DFT results

| formula | symmetry | theory | remark | formation enthalpy [eV/atom] |
|---|---|---|---|---|
| La2Au4ZnGaIn2 | C222 | r2SCAN meta-GGA | - | -0.66 |
| Mg2In2O5 | R3m, #160 | HSE06 hybrid DFT | - | -2.04 |
| MoNiSi2 | P4/nmm | DFT-LDA | - | -0.57 |
| PdNi2Ga | P4/mmm, #123 | BLYP | - | -0.23 |
| MoNi2 | P6/mmm, #191 | AM05 | - | -0.08 |
| BaLa2HfO6 | R3, #146 | GGA-PBEsol | - | -3.32 |
| NbCu2Al | P6_3/mmc, #194 | r2SCAN meta-GGA | - | -0.12 |
| Zn4Pt2GaSi | P-6m2, #187 | r2SCAN+rVV10+SOC | - | -0.40 |
| ordered GaP0.8As0.2 | Imm2, #44 | PBEsol+D3(BJ) | doubtful: it includes the strain energy of another functional's geometry | -0.34 |
| ZrSn2Te6 | R-3 | HSE06+D3(BJ) | - | -0.37 |
| ZnHgSe2 | P3m1 | r2SCAN+SOC | - | -0.53 |
| Mg3Rh2Au | Cmmm, #65 | r2SCAN meta-GGA | - | -0.58 |